compound; space group; functional; aggregate shear-wave velocity V_S [km s⁻¹]; Θ_D (elastic) [K]
Al₃In₂PAs₄; #119; PBEsol; 2.796; 320.5